1. H3PO4 attack on a GaCl2(H2O)-PH2 cluster representing GaP with Ga–P bond rupture in aqueous medium, 3 additional explicit water molecules, 1 M etchant, pathway in which the metal first binds the incoming group: ωB97M-V/C-PCM//B3LYP-D4 (remark: this method missed its lab check; the change with temperature is unreliable; the metal has fewer neighbors than in many solids, so may react far more easily than its film; the metal may hold too few waters; ωB97M-V's barriers on metals are below measured ones) log10 of the Eyring rate per bond in s⁻¹ (80 °C, 1 mol/L of etchant) 4.8, log10 of the Eyring rate per bond in s⁻¹ (160 °C, 1 mol/L of etchant) 5.2
2. aqueous cleavage of the Si-O bond of Si(OH)2-O in the ring Si(OH)2O(SiH2O) (a cluster model of strained SiO2) by water, associative mechanism, in pure water, 3 extra water molecules treated explicitly: LC-ωPBE-D3(BJ)/SMD//B3LYP-D4 (remark: this method missed its lab check; the change with temperature is unreliable) log10 of the Eyring rate per bond in s⁻¹ (80 °C, in pure water) 6.6, log10 of the Eyring rate per bond in s⁻¹ (160 °C, in pure water) 6.0
3. rupture of the Ti–N bond of Ti(OH)3-NHTi(OH)3 (a molecular model of the oxidised surface of titanium nitride) by the H2PO4⁻ anion in water, 3 additional explicit water molecules, 1 M etchant, pathway in which the metal first binds the incoming group: r²SCAN-D4/SMD//B3LYP-D4 (remark: this method missed its lab check; the change with temperature is unreliable; the metal has fewer neighbors than in many solids, so may react far more easily than its film; the metal may hold too few waters; ωB97M-V's barriers on metals are below measured ones; forms with a further bridge, which can be much lower, were left out) log10 of the Eyring rate per bond in s⁻¹ (80 °C, 1 mol/L of etchant) 9.7, log10 of the Eyring rate per bond in s⁻¹ (160 °C, 1 mol/L of etchant) 10.5
4. the aqueous cleavage of the Si-Si bond of SiH2(OH)-SiH2SiH3 (a cluster model of silicon) by water, 3 further explicit waters, in pure water, direct path with no adduct: LC-ωPBE-D3(BJ)/SMD//B3LYP-D4 (remark: this method missed its lab check; the change with temperature is unreliable) log10 of the Eyring rate per bond in s⁻¹ (80 °C, in pure water) -4.6, log10 of the Eyring rate per bond in s⁻¹ (160 °C, in pure water) -2.9
5. aqueous oxidation of the Si-Si bond of SiH2(OH)-Si(SiH3)(GeH3)2 (a cluster model of SiGe) by peracetic acid, stepwise oxidation mechanism, 3 additional explicit waters, etchant concentration 1 mol/L: r²SCAN-D4/SMD//B3LYP-D4 (remark: this method missed its lab check; the change with temperature is unreliable) log10 of the Eyring rate per bond in s⁻¹ (80 °C, 1 mol/L of etchant) 0.3
6. H3O⁺-assisted cleavage of the Si–O bond by HF in water for the Si(OH)2F-OSiH3 cluster model of SiO2, associative reaction path, 1 M etchant as a preformed complex, 3 added explicit waters: ωB97M-V/C-PCM//B3LYP-D4 (remark: this method missed its lab check; the change with temperature is unreliable) log10 of the Eyring rate per bond in s⁻¹ (80 °C, 1 mol/L of preassociated etchant) 1.1
7. wet-etch step in which aqueous OH⁻ breaks the Si-O bond of the SiO2 cluster model Si(OH)F2-OSi(OH)3, plus 3 explicit H2O, etchant conc. 1 M, proceeding associatively: LC-ωPBE-D3(BJ)/SMD//B3LYP-D4 (remark: this method missed its lab check; the change with temperature is unreliable) log10 of the Eyring rate per bond in s⁻¹ (80 °C, 1 mol/L of etchant) 4.2
8. aqueous cleavage of the Si-O bond of Si(CH3)3-OSiH3 (a cluster model of a low-k organosilicate) by water (helped by F⁻), adduct-free direct pathway, 1 M etchant, 3 added explicit waters: PBE0-D3(BJ)/SMD//B3LYP-D4 (remark: this method missed its lab check; the change with temperature is unreliable) log10 of the Eyring rate per bond in s⁻¹ (80 °C, 1 mol/L of etchant) -6.1
9. breaking of the Si-N bond by F⁻(aq) in silicon nitride modeled as the cluster Si(OH)3-NH2, no further explicit waters, etchant at 1 mol/L, associative path: PBE0-D3(BJ)/SMD//B3LYP-D4 (remark: this method missed its lab check; the change with temperature is unreliable; with so few waters the separated reactants lie too high, so the etchant seems too reactive; ωB97M-V's Si-N barriers are far below those from measured etch rates) log10 of the Eyring rate per bond in s⁻¹ (80 °C, 1 mol/L of etchant) 3.7
10. Ta–N bond cleavage in TaO(OH)2-NHTaO(OH)2 (a cluster model of an oxidized tantalum nitride surface) by H3PO4 in aqueous solution, 3 additional explicit water molecules, 1 M etchant, pathway in which the metal first binds the incoming group: ωB97M-V/C-PCM//B3LYP-D4 (remark: this method missed its lab check; the change with temperature is unreliable; the metal has fewer neighbors than in many solids, so may react far more easily than its film; the metal may hold too few waters; ωB97M-V's barriers on metals are below measured ones; forms with a further bridge, which can be much lower, were left out) log10 of the Eyring rate per bond in s⁻¹ (80 °C, 1 mol/L of etchant) -0.6, log10 of the Eyring rate per bond in s⁻¹ (160 °C, 1 mol/L of etchant) 2.0
11. the aqueous cleavage of the Ge-H bond of GeH(GeH3)2-H (a cluster model of germanium) by HF2⁻, no further explicit waters, etchant at 1 mol/L, direct path with no adduct: ωB97M-V/C-PCM//B3LYP-D4 (remark: this method missed its lab check; the change with temperature is unreliable; with so few waters the separated reactants lie too high, so the etchant seems too reactive; ωB97M-V's barriers for Ge and SiGe are far above those from measured etch rates) log10 of the Eyring rate per bond in s⁻¹ (80 °C, 1 mol/L of etchant) -6.7
12. wet-etch step in which aqueous H2PO4⁻ breaks the Al-N bond of the AlN cluster model Al(OH)2(H2O)-NHAl(OH)2(H2O), 3 additional explicit water molecules, 1 M etchant, pathway in which the metal first binds the incoming group: r²SCAN-D4/SMD//B3LYP-D4 (remark: this method missed its lab check; the change with temperature is unreliable; the metal has fewer neighbors than in many solids, so may react far more easily than its film; the metal may hold too few waters; ωB97M-V's barriers on metals are below measured ones; forms with a further bridge, which can be much lower, were left out) log10 of the Eyring rate per bond in s⁻¹ (80 °C, 1 mol/L of etchant) 6.6, log10 of the Eyring rate per bond in s⁻¹ (160 °C, 1 mol/L of etchant) 7.8
13. aqueous cleavage of the Ge-H bond of GeH(GeH3)2-H (a cluster model of germanium) by HF with H3O⁺, 3 additional explicit water molecules, 1 M preassociated etchant, direct pathway without adduct formation: ωB97M-V/C-PCM//B3LYP-D4 (remark: this method missed its lab check; the change with temperature is unreliable; ωB97M-V's barriers for Ge and SiGe are far above those from measured etch rates) log10 of the Eyring rate per bond in s⁻¹ (80 °C, 1 mol/L of preassociated etchant) -10.6
14. Si(CH3)(OH)2–OSiH3 + H2SO4 (aqueous Si–O cleavage, low-k organosilicate cluster model), associative reaction path, 1 M etchant as a preformed complex, 3 added explicit waters: PBE0-D3(BJ)/SMD//B3LYP-D4 (remark: this method missed its lab check; the change with temperature is unreliable) log10 of the Eyring rate per bond in s⁻¹ (80 °C, 1 mol/L of preassociated etchant) -0.8, log10 of the Eyring rate per bond in s⁻¹ (160 °C, 1 mol/L of preassociated etchant) 0.0
15. the aqueous cleavage of the Si-O bond of Si(OH)2-O in the ring Si(OH)2O(SiH2O)4 (a cluster model of SiO2) by water (helped by H3PO4), 3 further explicit waters, etchant at 1 mol/L, associative path: PBE0-D3(BJ)/SMD//B3LYP-D4 (remark: this method missed its lab check; the change with temperature is unreliable) log10 of the Eyring rate per bond in s⁻¹ (80 °C, 1 mol/L of etchant) -1.8, log10 of the Eyring rate per bond in s⁻¹ (160 °C, 1 mol/L of etchant) -1.2
16. attack of HF in water that breaks the Si-Si bond of SiH(GeH3)2-SiH3 (a model cluster for SiGe), adduct-free direct pathway, 1 M etchant, 3 added explicit waters: LC-ωPBE-D3(BJ)/SMD//B3LYP-D4 (remark: this method missed its lab check; the change with temperature is unreliable) log10 of the Eyring rate per bond in s⁻¹ (80 °C, 1 mol/L of etchant) -8.0